{"formula": "Si self-diffusion along the Σ7 (321)[-111] symmetric tilt grain boundary in diamond-cubic Si", "case": "charge state 0", "xc": "r²SCAN", "remark": "not checked against measurements", "Em^vac along [-111] for Si [eV]": 2.47, "Em^vac along [1-45] for Si [eV]": 2.47, "energy barrier for migration of silicon self-interstitials parallel to [-111] [eV]": 1.48, "energy barrier for migration of silicon self-interstitials parallel to [1-45] [eV]": 1.58}